Task: estimate the r²SCAN result for HfTi$_{2}$Mn (space group Immm).
Answer: spectral reflectance R(λ) at 450 nm 59 %, spectral reflectance R(λ) at 550 nm 57 %, spectral reflectance R(λ) at 633 nm 57 % and spectral reflectance R(λ) at 650 nm 57 %

Q: What does r²SCAN give for La$_{8}$AgIn$_{2}$ (space group Immm)?
A: The spectral reflectance R(λ) at 450 nm is 61 %, the spectral reflectance R(λ) at 550 nm is 63 %, the spectral reflectance R(λ) at 633 nm is 64 % and the spectral reflectance R(λ) at 650 nm is 65 %.

Task: estimate the r²SCAN result for Sn$_{3}$SbAs$_{4}$ (space group Cmmm).
Answer: spectral reflectance R(λ) at 450 nm 82 %, spectral reflectance R(λ) at 550 nm 79 %, spectral reflectance R(λ) at 633 nm 79 % and spectral reflectance R(λ) at 650 nm 78 %

Task: estimate the r²SCAN result for LaPd$_{3}$Si (space group Imma).
Answer: spectral reflectance R(λ) at 450 nm 49 %, spectral reflectance R(λ) at 550 nm 53 %, spectral reflectance R(λ) at 633 nm 55 % and spectral reflectance R(λ) at 650 nm 56 %

Task: estimate the r²SCAN result for ordered YAuGe$_{0.5}$Si$_{0.5}$ (space group P-6m2).
Answer: spectral reflectance R(λ) at 450 nm 39 %, spectral reflectance R(λ) at 550 nm 49 %, spectral reflectance R(λ) at 633 nm 54 % and spectral reflectance R(λ) at 650 nm 55 %

Task: estimate the r²SCAN result for Pa$_{2}$BeB$_{10}$ (space group Pbam).
Answer: spectral reflectance R(λ) at 450 nm 45 %, spectral reflectance R(λ) at 550 nm 36 %, spectral reflectance R(λ) at 633 nm 41 % and spectral reflectance R(λ) at 650 nm 43 %

Q: What does r2SCAN+rVV10 give for Sr$_{3}$Zn$_{2}$Sb$_{4}$ (space group C2/m)?
A: The spectral reflectance R(λ) at 450 nm is 45 %, the spectral reflectance R(λ) at 550 nm is 43 %, the spectral reflectance R(λ) at 633 nm is 39 % and the spectral reflectance R(λ) at 650 nm is 38 %.

Task: estimate the r²SCAN result for ZnIn$_{6}$Bi (space group C2/m).
Answer: spectral reflectance R(λ) at 450 nm 86 %, spectral reflectance R(λ) at 550 nm 84 %, spectral reflectance R(λ) at 633 nm 84 % and spectral reflectance R(λ) at 650 nm 84 %

Q: What does r²SCAN give for Co$_{3}$Al (space group Fm-3m)?
A: The spectral reflectance R(λ) at 450 nm is 51 %, the spectral reflectance R(λ) at 550 nm is 64 %, the spectral reflectance R(λ) at 633 nm is 77 % and the spectral reflectance R(λ) at 650 nm is 77 %.

Q: What does r²SCAN give for MgZn$_{2}$Ga$_{8}$ (space group C2/m)?
A: The spectral reflectance R(λ) at 450 nm is 89 %, the spectral reflectance R(λ) at 550 nm is 89 %, the spectral reflectance R(λ) at 633 nm is 88 % and the spectral reflectance R(λ) at 650 nm is 88 %.

Task: estimate the r²SCAN result for Pt$_{3}$BBi (space group C2/m).
Answer: spectral reflectance R(λ) at 450 nm 55 %, spectral reflectance R(λ) at 550 nm 59 %, spectral reflectance R(λ) at 633 nm 59 % and spectral reflectance R(λ) at 650 nm 59 %

Q: What does r²SCAN give for SrAg$_{6}$Si$_{2}$ (space group P4/mmm)?
A: The spectral reflectance R(λ) at 450 nm is 56 %, the spectral reflectance R(λ) at 550 nm is 60 %, the spectral reflectance R(λ) at 633 nm is 59 % and the spectral reflectance R(λ) at 650 nm is 59 %.

Q: What does r²SCAN give for TiGaGe (space group Cmcm)?
A: The spectral reflectance R(λ) at 450 nm is 51 %, the spectral reflectance R(λ) at 550 nm is 53 %, the spectral reflectance R(λ) at 633 nm is 51 % and the spectral reflectance R(λ) at 650 nm is 51 %.

Task: estimate the r²SCAN result for Pd$_{2}$ZnAl$_{6}$ (space group C2/m).
Answer: spectral reflectance R(λ) at 450 nm 64 %, spectral reflectance R(λ) at 550 nm 73 %, spectral reflectance R(λ) at 633 nm 76 % and spectral reflectance R(λ) at 650 nm 76 %

Task: estimate the r²SCAN result for TiPd$_{2}$ (space group I4/mmm).
Answer: spectral reflectance R(λ) at 450 nm 52 %, spectral reflectance R(λ) at 550 nm 51 %, spectral reflectance R(λ) at 633 nm 49 % and spectral reflectance R(λ) at 650 nm 49 %

Q: What does r²SCAN give for VAgAl2 (space group P4/mmm)?
A: The spectral reflectance R(λ) at 450 nm is 48 %, the spectral reflectance R(λ) at 550 nm is 48 %, the spectral reflectance R(λ) at 633 nm is 54 % and the spectral reflectance R(λ) at 650 nm is 54 %.

Task: estimate the r²SCAN result for YPt4ZnAl2 (space group R-3m).
Answer: spectral reflectance R(λ) at 450 nm 57 %, spectral reflectance R(λ) at 550 nm 67 %, spectral reflectance R(λ) at 633 nm 69 % and spectral reflectance R(λ) at 650 nm 69 %

Q: What does r²SCAN give for YNiGa (space group P-62m)?
A: The spectral reflectance R(λ) at 450 nm is 50 %, the spectral reflectance R(λ) at 550 nm is 56 %, the spectral reflectance R(λ) at 633 nm is 52 % and the spectral reflectance R(λ) at 650 nm is 51 %.

Task: estimate the r²SCAN result for Mg$_{6}$Au$_{5}$ (space group Immm).
Answer: spectral reflectance R(λ) at 450 nm 81 %, spectral reflectance R(λ) at 550 nm 81 %, spectral reflectance R(λ) at 633 nm 80 % and spectral reflectance R(λ) at 650 nm 81 %

Task: estimate the r²SCAN result for Sr$_{5}$GeSi$_{2}$ (space group I4/mcm).
Answer: spectral reflectance R(λ) at 450 nm 48 %, spectral reflectance R(λ) at 550 nm 45 %, spectral reflectance R(λ) at 633 nm 42 % and spectral reflectance R(λ) at 650 nm 40 %

Q: What does r²SCAN give for Mg2AgAuGa (space group P21/m)?
A: The spectral reflectance R(λ) at 450 nm is 65 %, the spectral reflectance R(λ) at 550 nm is 62 %, the spectral reflectance R(λ) at 633 nm is 68 % and the spectral reflectance R(λ) at 650 nm is 70 %.

Q: What does r²SCAN give for Sc$_{6}$MoBi$_{2}$ (space group P-62m)?
A: The spectral reflectance R(λ) at 450 nm is 45 %, the spectral reflectance R(λ) at 550 nm is 43 %, the spectral reflectance R(λ) at 633 nm is 53 % and the spectral reflectance R(λ) at 650 nm is 54 %.

Task: estimate the r²SCAN result for MgAl$_{5}$ (space group P1).
Answer: spectral reflectance R(λ) at 450 nm 92 %, spectral reflectance R(λ) at 550 nm 92 %, spectral reflectance R(λ) at 633 nm 92 % and spectral reflectance R(λ) at 650 nm 92 %

Q: What does r2SCAN+rVV10 give for ordered Ba$_{0.5}$Sr$_{0.5}$Sb (space group Cm)?
A: The spectral reflectance R(λ) at 450 nm is 36 %, the spectral reflectance R(λ) at 550 nm is 34 %, the spectral reflectance R(λ) at 633 nm is 33 % and the spectral reflectance R(λ) at 650 nm is 33 %.